Calculated properties

compound; symmetry; theory; remark; mixing energy relative to AlZr2NbO8 and AlHf2NbO8 in the I-4 structure [meV per atom]
AlHfZrNbO8; I-4, #82; PBEsol; doubtful: the cell and its end members may not have kept one structure; 0.211